r2SCAN meta-GGA predicts that ordered Ga0.6Al0.2In0.2As0.2Sb0.8 (Cm, monoclinic) has a density of 5.276 g/cm³, a mean distance to the nearest neighbour of 2.603 Å, a lattice constant a of 14.35 Å, a lattice constant b of 4.331 Å, a lattice constant c of 10.63 Å and a β of the conventional cell of 119.5 °.
GGA-PBEsol predicts that Hg3Se5TeZn3 (P31m, trigonal) has a density of 6.903 g/cm³, a mean distance to the nearest neighbour of 2.518 Å, a lattice constant a of 7.272 Å, a lattice constant c of 6.936 Å, a mean distance from Se to its 4 nearest neighbours of 2.564 Å and a mean distance from Te to its 4 nearest neighbours of 2.690 Å.
GGA-PBEsol gives O4PbZr (I4_1/amd, tetragonal) a density of 7.315 g/cm³, a mean distance to the nearest neighbour of 2.067 Å, a lattice constant a of 6.828 Å, a lattice constant c of 7.059 Å and a mean distance from Pb to its 4 nearest neighbours of 2.054 Å.
GGA-PBE predicts that ordered Al0.5Ga0.5H3 (Imma, orthorhombic) has a density of 1.753 g/cm³, a mean distance to the nearest neighbour of 1.738 Å, a lattice constant a of 6.477 Å, a lattice constant b of 6.522 Å, a lattice constant c of 9.214 Å and a mean distance from Al to its 6 nearest neighbours of 1.736 Å.